Computed values

Formula  Symmetry  System  Functional  Surface energy [J/m²]
Rb2KTcO4(100)  I-4, No. 82  t_film = 6.3 Å  SevenNet-l3i5 (machine-learned potential)  0.12